Simulation summary

Compound & Space group & System & Method & WF [eV] & expt. \\
\hline
As1 B1 Ba1 Ir2 (100) surface & I4mm, No. 107 & 9.9-Å-thick slab & LDA & 3.92 & - \\
Hf1 Nb1 S8 Sn2 & - & V$_{S}^{×}$ (site 5 of 8) in a sheet, periodic cell with 36 atoms & SOGGA & 5.39 & - \\
Ce1 Co1 Ge1 H1 & - & (100) thin film, approx. thickness 10 Å, Y instead of the outermost Ce & HSE06 & 3.66 & - \\
LaAu3Al3 & - & (100) film, about 9 Å thick (on the ordered crystal's own axes), with Tl for the outermost Al & HISS & 4.11 & - \\
Ni3 Sn2 Zr2 (11$\bar{2}$0) surface & R3m, No. 160 & 6.5-Å-thick slab & r2SCAN & 4.15 & - \\
Pd1 Rh3 (110) surface & P4/mmm, No. 123 & 5.7-Å-thick slab & r2SCAN & 4.95 & - \\
NbO-type WN (110) surface & - & 3.9-Å-thick slab & r2SCAN+SOC & 3.93 & WN (phase not stated): work function 5 eV \\
Ni3 P1 (001) surface & Cmcm, No. 63 & 9.9-Å-thick slab & LDA & 4.51 & - \\